First-principles data

We ran evGW0@r2SCAN on BaCaSnO4 (Cmc21, #36) (on the lattice of BaSrSnO4) and found that its calculated band gap is 4.48 eV.